Calculated properties

r2SCAN+rVV10 gives V$_{As}^{0}$ in In$_{4}$SbAs$_{3}$ [No. 215] (As-rich) an E$_{form}$ of 2.42 eV.